Calculated properties

Task: estimate the DFT-LDA result for Fe2GeSi(100) surface (space group P21) (4.6 Å thick film).
Answer: magnetic moment 1.0 μB per atom